CuZnSn in F-43m by r2SCAN, from the optical spectrum → Drude plasma frequency 8.33 eV
Sr5La2Bi2MgAlO9 in Cmmm by r2SCAN, from the optical spectrum → Drude plasma frequency 3.43 eV
Zr7B2N6 in P-3m1 by r2SCAN, from the optical spectrum → Drude plasma frequency 5.93 eV
MgRuSn4 in I4/mcm, No. 140 by r2SCAN, from the optical spectrum → Drude plasma frequency 2.65 eV